{"formula": "Na₄NiSbO₆", "sg": "C2", "xc": "r²SCAN+U", "ρ [g cm⁻³]": 4.58, "formation energy with respect to competing phases [meV/atom]": 14}